Simulation summary

* an O vacancy with added 2 H near the interface of amorphous HfO2 on amorphous SiO2, 5.5 Å into the amorphous SiO2 from interface 1: r2SCAN (remark: one site in one model; not checked against measurements) binding energy relative to 2 separated H interstitials 4.0 Å deep in amorphous SiO₂ (positive for binding), with the Fermi level at the a-HfO₂ midgap 1.50 eV, dissociation energy into 2 separate interstitial H atoms 4.0 Å into amorphous SiO₂ (positive if bound), Fermi level at the conduction band minimum of amorphous HfO₂ -0.65 eV
* near-interface V_O for SiO₂ on polar 4H-SiC faces, model 3, 0.7 Å into the amorphous SiO2 from interface 1, the Si face, (0001), of 4H-SiC against SiO2, total charge 0, reaction: among the atoms of Si-Si + H2, a step that breaks H-H and forms Si-H and Si-H: HISS + transition-state theory with a kT/h prefactor (remark: one path at one site in one model; a more direct path may be much lower; not checked against measurements) log10(k_f/s⁻¹) with zero-point energy correction at 125 °C -3.8, log10(k_f/s⁻¹) with zero-point energy correction at 400 °C 3.3, common logarithm of the zero-point-corrected back-reaction rate in s⁻¹ at 125 °C -31.6, common logarithm of the zero-point-corrected back-reaction rate in s⁻¹ at 400 °C -13.2